{"formula": "SiC", "sg": "P63mc", "case": "Bi substituting for Si at the (0001) stacking fault, (4,1) in Zhdanov notation,, 4H, Zhdanov sequence towards the Si face, q = +1", "xc": "r2SCAN (VASP)", "net atomic charge of Bi from Bader analysis, site nearest the fault plane [e]": 1.3, "minimum Bi–C separation for the site nearest the fault plane [Å]": 2.136, "off-site shift Δr(Bi) at the site closest to the fault [Å]": 0.00, "QTAIM charge of Bi at a site remote from the fault [e]": 1.3, "distance from Bi to its nearest C neighbor in the bulk-like region far from the fault [Å]": 2.138, "off-site shift Δr(Bi) at a site remote from the fault [Å]": 0.00}
{"formula": "fluorine substituting for oxygen in amorphous indium gallium zinc oxide (In:Ga:Zn = 5:1:6)", "case": "O site, first-shell Zn at 1.91, 1.93, 1.94 and 1.98 Å in the undefected cell", "xc": "HISS", "remark": "a learned potential made the glass; not checked against measurements; one site in one model", "transition level ε(+/−) measured down from the CBM [eV]": -0.27}